Task: estimate the DFT (PBEsol) result for ordered HgSe0.5Te0.5 (space group P3m1, #156) (+1.5% [1-100] uniaxial strain).
Answer: strain energy per atom 0.726 meV atom⁻¹ and stress along the uniaxial loading direction (positive for tension) 0.539 GPa

Q: What does rigid-ion Morse (force field) give for ordered Mg1.5Zn0.5SnO4 (space group R-3m, #166)?
A: The atomic volume is 11.5 Å3/atom.

Task: estimate the PET-OMat-S (machine-learned potential) result for ZrVSn (space group I4/mmm) (remark: without LO-TO splitting).
Answer: ω_max(Γ) 268 cm^-1

Task: estimate the PET-OMat-S (machine-learned potential) result for LiTaOsPb (space group F-43m, #216).
Answer: ΔH_f 0.04 eV per atom

Task: estimate the evGW@r2SCAN result for Li2NaTaS4 (space group P-42m, #111).
Answer: calculated minimum direct band gap 6.614 eV

Task: estimate the HSE06 hybrid DFT result for Al3B2As5 (space group R3m, #160) (under biaxial strain of +2.4% in the (10-10) plane, other dimensions fixed) (remark: without LO-TO splitting).
Answer: ω_max(Γ) 646 cm^-1

Task: estimate the PET-OMat-S (machine-learned potential) result for HfCuSn (space group F-43m, #216).
Answer: frequency of the lowest Γ-point optical mode (negative values denote imaginary frequencies) 148.4 cm^-1

Task: estimate the r2SCAN meta-GGA result for Rb3CdH5 (space group I4/mcm, #140) (keeping the Cs3CdH5 lattice).
Answer: mean NN distance 2.404 Å and average distance from the Rb site to the atoms in its nearest-neighbour shell 3.288 Å

Task: estimate the MS0 result for Mg2LiCuV2O8 (space group Amm2).
Answer: atomic volume 10.9 Å3/atom

Q: What does r2SCAN meta-GGA give for PdInSn (space group F-43m, #216)?
A: The frequency of the lowest Γ-point optical mode (negative values denote imaginary frequencies) is 125.5 cm^-1.

Task: estimate the r2SCAN meta-GGA result for Sc6Sb2PS3 (space group C2/m, #12).
Answer: ΔH_f -1.69 eV per atom

Task: estimate the PET-OMat-S (machine-learned potential) result for CaIn3 (space group Pm-3m).
Answer: atomic volume 26.6 Å3/atom

Task: estimate the PET-MAD-S 1.6 (machine-learned potential) result for ordered Ba0.5Ca0.5AgAs0.75P0.25 (space group Cm, #8).
Answer: atomic volume 24.5 Å3/atom

Q: What does DFT (PBEsol) give for SrRuIrSe6 (space group P312, #149)?
A: The elastic constant C33 is 69.99 GPa, the elastic constant C44 is 31.84 GPa, the Poisson's ratio (Voigt–Reuss–Hill average) is 0.342, the v_L (polycrystal) is 3.952 km/s, the polycrystalline transverse sound velocity is 1.939 km/s and the Debye temperature (elastic) is 229.3 K.

Q: What does GFN1-xTB (tight binding) give for GaAl3P3N (space group Amm2, #38)?
A: The Debye temperature (elastic) is 443.9 K.

Task: estimate the DFT-LDA result for MoPd3 (space group R-3m) (+2.25% shear strain between [1-100] and [11-20]).
Answer: average DOS within approximately ±0.2 eV of the Fermi level 0.981 states/eV per atom, ⟨v_F⟩ 4.061 10⁵ m/s, strain energy per atom 1.490 meV atom⁻¹ and stress in shear 1.230 GPa